According to SCAN, MgLa3O in Pm-3m (remark: doubtful) has a DOS within ~0.2 eV of E_F of 0.645 states/eV per atom. At the r²SCAN-L level, PdLaSi in P-6m2 (+2.4% uniaxial strain along [1-100], other dimensions held) shows a DOS within ~0.2 eV of E_F of 0.802 states/eV per atom, an average band velocity magnitude at E_F of 3.580 10⁵ m/s, an energy relative to the unstrained structure of 4.554 meV per atom and a stress along the uniaxial loading direction (positive for tension) of 3.272 GPa. According to HSE12s, Ti3CN2 in Immm has a DOS within ~0.2 eV of E_F of 0.284 states/eV per atom. At the SCAN+rVV10 level, AlCuNiTi in F-43m (-1% biaxial strain in the (001) plane) shows a DOS within ~0.2 eV of E_F of 0.475 states/eV per atom, an average band velocity magnitude at E_F of 3.417 10⁵ m/s, an energy relative to the unstrained structure of 1.512 meV per atom and a mean in-plane stress σ_∥ (positive = tensile) of -1.790 GPa.